Calculated properties

DFT-r2SCAN gives a P_{Sb} center in trigonal SrCu2SnSb2 (No. 164) (substitution level 1/8) a substitution energy of -0.24 eV. rVV10 predicts that a Cl_{O} center (4-fold site) in orthorhombic calcium iridate (No. 63) (substitution level 1/18) (remark: doubtful: it includes the strain energy of another functional's geometry) has a substitution energy of 2.74 eV. DFT-r2SCAN predicts that Ti substituting for La in SrLaNiO4 (Cmcm) (1 in 4) (remark: doubtful) has a substitution energy of 0.34 eV. r2SCAN+SOC gives a Hg_{Ag} center (site 4 of 6) in trigonal AuAg3In2 (No. 156) (substitution level 1/24) (remark: doubtful: it includes the strain energy of another functional's geometry) a substitution energy of 0.00 eV. DFT-PBEsol gives a Na_{Rb} center in triclinic RbCN5O2 (No. 1) (substitution level 1/4) (remark: doubtful: it relaxed to a cell whose proportions differ from the given one's by over 8%) a substitution energy of 0.66 eV. BEEF-vdW predicts that a Sb_{Se} center in rhombohedral CdHg3SeTe3 (No. 160) (substitution level 1/4) (remark: doubtful: it includes the strain energy of another functional's geometry) has a substitution energy of 1.10 eV. DFT-r2SCAN gives a Ru_{Fe} center in tetragonal FeRh2Pt9 (No. 123) (substitution level 1/4) a substitution energy of 1.42 eV. DFT-HSE06 gives a Sn_{Sb} center (site 1 of 2) in orthorhombic Sc4Sb3Se (No. 65) (substitution level 1/12) a substitution energy of 0.94 eV.